PET-OMat-S (machine-learned potential) gives RbKCsP in P6₃mc an atomic volume of 43.2 Å³/atom.